DFT results

SnPtS2Se2 (space group Pm)
functional: PBE+D3(BJ)
cell volume per atom: 21.2 Å³/atom

anti-CdI2-type Ag$_{2}$O(11$\bar{2}$0) surface, 4.6 Å film
functional: r²SCAN
average distance from each atom to its closest neighbor: 2.250 Å
z$_{max}$ − z$_{min}$ of the slab's atomic positions: 3.274 Å
minimum distance between any two atoms: 2.229 Å

trigonal ordered PbS$_{0.5}$Se$_{0.5}$ (space group P3m1)
functional: TPSS
remark: doubtful: it includes the strain energy of another functional's geometry
E$_{f}$: -0.53 eV/atom

rhombohedral MgO$_{3}$Sn (space group R32)
functional: GGA-PBEsol
E$_{f}$: -2.19 eV/atom

hexagonal AsO$_{7}$SbSi (space group P6$_{3}$)
functional: r²SCAN
D$_{calc}$: 4.058 g/cm^3
average distance from each atom to its closest neighbor: 1.740 Å
lattice parameter along the a axis: 4.943 Å
unit cell dimension c: 13.02 Å
average nearest-neighbor distance around Sb (CN = 4): 1.865 Å
average nearest-neighbor distance around As (CN = 4): 1.699 Å

tetragonal C$_{5}$HfSi$_{4}$(100) surface (space group I$\bar{4}$), 10.6 Å film
functional: r²SCANh
remark: doubtful: the step to a band edge, which was taken from another method's bands, may not hold here
valence band maximum below the vacuum level: 5.38 eV

tetragonal As$_{2}$BaFe$_{2}$(100) surface, 5.9 Å film
functional: GGA-PBEsol
theoretical band gap: 0.00 eV
measured: bulk As2BaFe2 (phase not stated): band gap = 0 eV (a metal, no gap)

cubic GaN, silicon substituting for gallium, 1 in 16
functional: LDA
remark: doubtful: it includes the strain energy of another functional's geometry
ΔE$_{sub}$: 0.01 eV